First-principles data

Task: estimate the r²SCAN+rVV10 result for Nb3TeI7 in P3m1.
Answer: calculated bandgap 0.62 eV

Task: estimate the DFT (r2SCAN) result for Zr3N4 in #63.
Answer: calculated bandgap 0.25 eV
Measurements on Zr3N4 (cubic (c-Zr3N4), I-43d) find a band gap of 1.6 eV.